First-principles data

* reaction Ru(EtCp)(dmpd)* → Ru(EtCp)* + dmpd* on Ru(0001) precovered with 7.5 CO per nm², 1.59 nm² cell, dmpd: 2,4-dimethylpentadienyl: RPBE//rev-vdW-DF2 (remark: the barrier may be too high, as the path starts above the reactants' lowest state; DFT didn't follow the whole path; the clean surface's value is doubtful) ETS(covered) − ETS(clean), both relative to the gas phase 2.56 eV
* hydroxylated α-Al2O3 (0001) facet with bridge-bonded OH at a surface concentration of 15.3/nm², Co atom (in a molecule with no bond to the surface; bonded to 7 C) of intact adsorbed CoCp(CO)2, θ = 0.73 nm⁻²: PBEsol ΔSCF on r2SCAN+rVV10 geometries (remark: not checked against measurements; less sure for a transition metal in a compound) Co 2p3/2 chemical shift referenced to Co bonded to 7 C in gaseous cyclopentadienylcobalt dicarbonyl -0.74 eV
* non-crystalline In–Ga–Zn oxide with [In]:[Ga]:[Zn] = 1:3:6, O atom (bonded to 1 Ga and 3 Zn; 3.22 Å from the defect) at an O vacancy with one H 2.9 Å away (charge -1; as H on metal; the missing O was bonded to 1 Ga and 3 Zn; the metals nearest to the vacant site are Zn at 1.7 Å, Ga at 1.7 Å, Zn at 1.7 Å, Zn at 2.6 Å and Zn at 2.9 Å): HSE06 on r2SCAN geometries (remark: such values missed their lab check; a learned potential made the glass; metals trap two of the electrons, and in HSE06 such forms are almost never as stable as charge +1) C_Q (e²qQ/h) of ¹⁷O 2.35 MHz
* surface step MoCl4* + SiI3* → MoCl3* + SiClI3* at Si-terminated MoSi2(10-11) in its hexagonal phase: harmonic transition-state theory on rev-vdW-DF2 (remark: this method missed its lab check on barriers; the surface itself rearranges; a lower path, on which other bonds change too, may exist) log10 of the site-normalized backward rate constant in s⁻¹ at unit coverages, 300 °C 2.2
* InGaZnO4 glass, reaction In-O + HF → In-F + H-O of one molecule with one In-O bond, at a representative 2.26 Å In–O bond, with the attacked In coordinated by 6 O, and the leaving O by 2 Zn and 2 In at 90°, 99° and 132° to that bond: rev-vdW-DF2 on r2SCAN+rVV10 geometries (remark: the same calculation in r2SCAN+rVV10 missed its lab check on reaction energies; a learned potential made the glass; other bonds change too; the search is unsure in glasses with a metal; the molecule falls apart with no barrier) energy of reaction from the separated gas molecule and glass, negative when energetically favored 0.56 eV
* β-Si3N4(0001) with 6.0 NH2 and 6.0 NH per nm², C atom (in a molecule with no bond to the surface; bonded to 3 H and C; one of 3 alike) of intact adsorbed dicobalt hexacarbonyl tert-butylacetylene, coverage 0.67 per nm²: r2SCAN+rVV10 carbon–hydrogen bond length 1.09 Å, d(C–C) 1.54 Å, Δz above the uppermost heavy atom of the adsorbate-free surface 3.6 Å
* low quartz (silicon dioxide), (Cu(i) + Sn(Si)) complex, charge-state-specific ground-state geometry: HSE06 hybrid DFT (remark: not checked against measurements) defect relaxation volume in charge state +2 at EF = E_VBM 10.1 Å^3, Ω_rel for q = +2 with EF at the conduction-band minimum 43.8 Å^3
* transition state in the aqueous cleavage of the Ti-N bond of Ti(NH2)3-NHTi(NH2)3 (a cluster model of a nitrogen-rich nitride of Ti) by HCl, 3 further explicit waters, etchant at 1 mol/L, its parts already together, direct path with no adduct; at this point: Ti-N breaks: B3LYP-D4/C-PCM r(Ti–N_leaving) 3.266 Å, unsigned wavenumber of the imaginary mode 118 cm⁻¹
* 4H-silicon carbide, (Sc(Si) + O(C)) complex, 4H polytype, charge +1, on the C site with 4 Si at 1.88 to 1.90 Å and the Si site with 4 C at 1.88 to 1.89 Å, atom: Sc with 4 C at 2.09 to 2.93 Å and 1 O at 2.12 Å, part of the defect: r2SCAN ΔSCF (remark: such values missed their lab check, which had only other elements) Sc 2p core-level binding energy shift relative to substitutional Sc on the Si site in charge state -1 1.58 eV, Sc 2p initial-state CLS vs. Sc_Si (q = -1) 1.63 eV, final-state relaxation contribution to the Sc 2p BE shift (reference: Sc on the Si sublattice at charge -1) -0.05 eV
* ReO3(OH)(H2O) + C3H4O4 = ReO3(C3H3O4)(H2O)2 (aqueous), ligand, in any protonation state: malonate: r2SCAN-D4/SMD//B3LYP-D4 with no outer waters (remark: not checked against measurements, and ωB97M-V/SMD's mean absolute error on binding constants is 9.3 log units) log K at 25 °C -2.0
* clean (110) surface of GaP, etch step ClF3(g) → Cl (on 1 P) + F (on 1 Ga and 1 P) + 2 F (each on 1 Ga), with the surface's Ga-P parted (ClF3 breaking its Cl-F bond), 1.25 nm^2 surface supercell: HSE06-D3(BJ)//r2SCAN+rVV10 (remark: not checked against measurements) ΔE_rxn (separated reactants → product) -8.10 eV
* gas-phase reaction AlH(CH3)(NH2) + NH3 → AlH(NH2)2 + CH4: transition-state theory with Eckart tunneling on ωB97M-V//ωB97X-D3(BJ) (remark: this method missed its lab check on rates) log10(k∞/cm³ molecule⁻¹ s⁻¹) at 100 °C -18.6, log10(k∞/cm³ molecule⁻¹ s⁻¹) at 200 °C -17.5, log10(k∞/cm³ molecule⁻¹ s⁻¹) at 300 °C -16.7, log10(k∞/cm³ molecule⁻¹ s⁻¹) at 400 °C -16.1
* wurtzite-type AlN doped with calcium on 2.08% of the cation sites and oxygen on 2.08% of the anion sites, 0 GPa, one Al47CaN47O quasirandom supercell, lowest of the unconstrained ferroelectric switching paths found, 48 formula units: HSE06 on r2SCAN+rVV10 geometries computed energy gap (at the transition state) 5.0 eV
* bare, unpassivated (001) surface of the monoclinic polymorph of HfO2, Al atom (bonded to 3 C, and to O of the surface) of intact adsorbed AlEt3, θ = 0.95 nm⁻²: HSE06 ΔSCF on r2SCAN+rVV10 geometries (remark: its lab check passed, but had no case like this; the surface is metastable, as it has a lower form; its calibration, in a metal, may not carry over; at best metastable, as a reacted form is lower) EB(Al 2p3/2) (adsorbate-free surface E_vac = 0, calibrated to one experimental line) 78.01 eV
* zircon-type hafnium orthosilicate, (Y(Hf) + B(Si)) complex, charge -1, spin 1/2, about Cs symmetry, nucleus: Y with 8 O at 2.22 to 2.44 Å, part of the defect, 2.44 Å from the atom with the most spin: PBEsol on HSE06 geometries Voronoi spin population of the atom 0.011 electrons
* ferroelectric Pca2_1 Hf0.5Zr0.5O2(001) film sandwiched between Ta-terminated TaN(111) electrodes under short-circuit conditions, ordered-alloy film of 8 cation layers, rocksalt TaN strained to the film lattice, monodomain with sharp interfaces, P relative to cubic fluorite, 1/2 F added per outermost cation at the top interface, P directed toward the top electrode: PBEsol on r2SCAN+rVV10 geometries (remark: not checked against measurements; an electrode reconstructed; an electrode reconstructed in the reference capacitor; includes any change in the interface's reconstruction) energy change from the stoichiometric interface (relative to F2 at 0 K, uncorrected) -3.94 eV per F added
* Br-covered Cu(111) at a coverage of 18.2 Br atoms/nm², starting from the clean surface, 0.66 nm^2 surface supercell: r2SCAN+rVV10 (remark: a lower structure may exist; a rebuilt layer, which a real surface needn't reach; from a provisional projection) ⟨ICOHP⟩ of intact Cu–Cu back bonds, before modification, surface Cu sites taking up 2 added Br -0.83 eV, ICOHP_avg,after of retained Cu–Cu back bonds for surface Cu coordinated by 2 added Br -0.81 eV
* indium gallium oxide (amorphous, 3 In per 1 Ga), O atom (bonded to 3 In and 1 Ga at 2.04 to 2.29 Å), quenched, defect-free, sample ID 7: r2SCAN meta-GGA (remark: such values missed their lab check; a learned potential made the glass) C_Q (e²qQ/h) of ¹⁷O 3.62 MHz, ηQ 0.37
* O interstitial near the amorphous HfO2/amorphous Al2O3 interface, charge-dependent bonding (+2: 3 Hf + 1 O, -2: 4 Hf), 5.8 Å within a-HfO2 from interface 1: HSE06 hybrid DFT (remark: one site in one model; this method missed its lab check; includes rebonding) mass-weighted displacement ΔQ between charge states +2 and 0 25.2 amu^½ Å
* cubic ordered Ga0.875Al0.125As (F-43m), Ru(Al), alloy with an ordered atomic arrangement: r2SCAN with HSE06 band edges (remark: spin-orbit coupling matters here, and is left out; less sure for a partly filled d or f shell) E(0/+) - E_VBM 0.73 eV, E_CBM - E(0/+) 0.76 eV, E(−/0) - E_VBM 1.30 eV, E_CBM - E(−/0) 0.18 eV
* amorphous In-Zn oxide (In:Zn = 1:5), Zn atom (bonded to 4 O; 3.90 Å from the defect) at an O vacancy (charge 0; the missing O was bonded to 4 Zn; nearest metals Zn at 1.7 Å, Zn at 1.8 Å, Zn at 1.9 Å, Zn at 2.1 Å and Zn at 3.2 Å): LAK on r2SCAN geometries (remark: such values missed their lab check; a learned potential made the glass; it may ionize in a larger cell; the sign means little, as η is near 1) ⁶⁷Zn quadrupole coupling constant (C_Q) 11.8 MHz
* magnesia, (Sc(Mg) + B(Mg)) complex, charge +1, Cs symmetry, local vibrational mode: the 3rd highest of 3: HSE06 at r2SCAN's lattice (remark: its lab check passed, but had no case like this) ν_harm 788 cm⁻¹
* antipolar orthorhombic (Pbca) HfO2 co-doped with 6.25 cat.% La and 6.25 cat.% Nb, coherent with the (001) plane of the polar phase at 0% biaxial strain, in its own most stable orientation, one SQS supercell (Hf28La2Nb2O64): DFT-LDA (remark: not checked against measurements) energy relative to the polar orthorhombic Pca2_1 film -15.3 meV per formula unit
* trigonal ditantalum nitride (P-31m), V_Ta–He complex, nearest neighbors of He: 3 N: r2SCAN meta-GGA smallest ħω of the three localized He modes in a rigid host lattice 47 meV, He vibrational energy ħω (middle of three modes, frozen host lattice) 63 meV, highest of the three localised-mode energies of helium (frozen host) 76 meV
* α-AlF3(01-12) at its fivefold site, ligand transfer F* + Al(C2H5)3 → C2H5* + AlF(C2H5)2, which hands C2H5 to a top Al atom (originally bonded to 5 F), 1.92 nm² cell: HSE06-D3(BJ)//r2SCAN+rVV10 (remark: not checked against measurements; the product has a lower form) ΔE (most strongly bound state found → separated products) 3.33 eV
* bare TiSi2 (001) substrate (C54 phase), F atom (bonded to C; one of 7 alike) of intact adsorbed octafluorocyclobutane, θ = 0.64 nm⁻²: r2SCAN ΔSCF on r2SCAN+rVV10 geometries (remark: its lab check passed, but had no case like this; the thin slab distorts; the surface is metastable, as it has a lower form; at best metastable, as a reacted form is lower; a charge-transfer final state, so the main line may lie higher) EB(F 1s) (EF = 0, calibrated to one experimental line) 688.98 eV
* indium gallium oxide (amorphous, 2 In per 1 Ga), O atom (neighbours Ga at 2.11 Å (which has 6 O), In at 2.12 Å (5 O), In at 2.18 Å (5 O), In at 2.31 Å (4 O); 3.44 Å from the defect) at an O vacancy holding one H (charge -1; as H on metal; the missing O was bonded to 2 In and 1 Ga; nearest metals In at 1.6 Å, Ga at 1.8 Å, In at 2.2 Å, In at 3.5 Å and In at 3.5 Å): HSE06 ΔSCF on r2SCAN geometries (remark: not checked against measurements; a learned potential made the glass; it may ionize in a larger cell; metals trap two of the electrons, and in HSE06 such forms are almost never as stable as charge +1; without the cell's charged background, about 0.2 eV higher per unit of positive charge) O 1s chemical shift in binding energy, referenced to the average of all O sites in the defect-free film -0.30 eV
* gallium(III) nitride, (Ge(Ga) + Fe(Ga)) complex, charge +1, spin 5/2, about Cs symmetry, nucleus: Ga with 4 N at 1.94 to 1.95 Å, 3.18 Å from the atom with the most spin, mean of 2 alike: r2SCAN on HSE06 geometries Voronoi spin population of the atom 0.010 electrons
* pristine Ge(001)(2×1), band of the bend of GeH bonded to three Ge (2 modes per cell) at the reacting site after the step AsH3(g) → AsH2* + H* (at the two atoms of one dimer (bare Ge and bare Ge)), supercell cross-section 2.6 nm²: rev-vdW-DF2 (remark: the product may have lower forms) intensity-weighted mean harmonic frequency 517 cm⁻¹
* fluorinated wurtzite ZnO(10-10) with 11.9 F per nm², surface Zn atom (bonded to 2 O and F, and to F of the adsorbate; 2.7 Å below the adsorbate-free surface's top heavy atom) beside reacted F2 (split into 2 × F (on Zn)), θ = 0.75 nm⁻²: PBEsol ΔSCF on r2SCAN+rVV10 geometries (remark: its lab check passed, but had no case like this; the surface is metastable, as it has a lower form; its calibration, in a metal, may not carry over; other products may be lower) EB(Zn 2p3/2) (adsorbate-free surface E_vac = 0, calibrated to one experimental line) 1028.46 eV
* reaction Ni(tmeda)Cl* + Al(CH3)3Cl* → Ni(tmeda)(CH3)Cl* + Al(CH3)2Cl* on Al-terminated Ni2Al3(10-11), tmeda: tetramethylethylenediamine: rev-vdW-DF2 aluminum-carbon distance in the activated complex (bond being broken) 2.92 Å, dTS(Ni-C), forming bond 2.84 Å, magnitude of the TS imaginary frequency with the slab atoms held fixed 52 cm⁻¹, Q_ads^TS (Bader, net) -2.99 e, ZPE correction to the forward barrier -0.03 eV
* defect complex V_In + 2 H near the heterointerface of an amorphous HfO2 film on amorphous In2O3, 0.8 Å into the a-In2O3 from interface 1: HSE06 hybrid DFT (remark: one site in one model; a metastable level; the glass itself may hold the carrier; this method missed its lab check) thermodynamic charge-state transition energy (0/-1) measured from the valence band top of amorphous In2O3 0.88 eV